## CaLaCu₂ (P6₃/mmc)
r2SCAN results
mean Bader charge (Ca): 1.22 e
mean Bader charge (La): 1.15 e
mean Bader charge (Cu): -1.19 e

## C₁₃H₇Cl₂N₂O₂ (P-1)
r²SCAN+rVV10 results
mean Bader charge (C): 0.15 e
mean Bader charge (H): 0.10 e
mean Bader charge (O): -0.51 e
mean Bader charge (N): -0.55 e
mean Bader charge (Cl): -0.22 e

## La3Ag2Zn2Si4 (Immm)
r2SCAN results
mean Bader charge (La): 1.49 e
mean Bader charge (Ag): -0.36 e
mean Bader charge (Zn): -0.42 e
mean Bader charge (Si): -0.73 e

## Mn₆AlSi (P4/mmm)
r2SCAN results
mean Bader charge (Mn): -0.03 e
mean Bader charge (Al): 0.86 e
mean Bader charge (Si): -0.69 e

## Ca₅Ni₂Sb (I4/mcm)
r2SCAN results
mean Bader charge (Ca): 1.26 e
mean Bader charge (Ni): -1.97 e
mean Bader charge (Sb): -2.34 e

## Ca₅Ge₃ (I4/mcm)
r2SCAN results
mean Bader charge (Ca): 1.32 e
mean Bader charge (Ge): -2.20 e

## LiAc₂FeO₆ (Fm-3m)
r²SCAN+U results
mean Bader charge (Li): 0.90 e
mean Bader charge (Fe): 1.97 e
mean Bader charge (Ac): 2.30 e
mean Bader charge (O): -1.25 e

## ordered Ba₁.₅Sr₁.₅Ge₂ (Amm2)
r2SCAN results
mean Bader charge (Ba): 1.07 e
mean Bader charge (Sr): 1.10 e
mean Bader charge (Ge): -1.55 e

## La₆SbTe₅ (C2/m)
r²SCAN+rVV10 results
mean Bader charge (La): 1.51 e
mean Bader charge (Sb): -1.78 e
mean Bader charge (Te): -1.46 e

## In (Cmce)
r2SCAN results
mean Bader charge (In): 0.00 e

## Rh₂NiGa (P4/mmm)
r2SCAN results
mean Bader charge (Rh): -0.46 e
mean Bader charge (Ni): 0.26 e
mean Bader charge (Ga): 0.66 e

## KSrB₅O₉ (P2₁/c)
r2SCAN results
mean Bader charge (K): 0.87 e
mean Bader charge (Sr): 1.70 e
mean Bader charge (B): 2.43 e
mean Bader charge (O): -1.63 e